Simulation summary

rhombohedral cadmium zinc oxide (Cd4ZnO5) (#160)
functional: HSE06
net spin moment: 0.0 Bohr magnetons per atom

monoclinic dysprosium hafnium oxide (Dy2HfO5) (#15)
functional: r2SCAN
remark: 4f moments left out
net spin moment: 0.0 Bohr magnetons per atom

Mg8CdZn3Te12 (P1)
functional: r2SCAN+rVV10
net spin moment: 0.0 Bohr magnetons per atom

tetragonal strontium copper oxide (SrCu2O4) (#88)
functional: r2SCAN+rVV10
net spin moment: 0.0 Bohr magnetons per atom

triclinic Al7 O24 Sb1 Y8 (#2)
functional: r2SCAN0
net spin moment: 0.0 Bohr magnetons per atom

tetragonal lanthanum rhodium germanide (LaRhGe) (#129)
functional: r2SCAN
net spin moment: 0.0 Bohr magnetons per atom

cubic As1 Ge32 Se31 (#221)
functional: r2SCAN
net spin moment: 0.0 Bohr magnetons per atom

orthorhombic tungsten boride (W3B2) (#65)
functional: r2SCAN
net spin moment: 0.0 Bohr magnetons per atom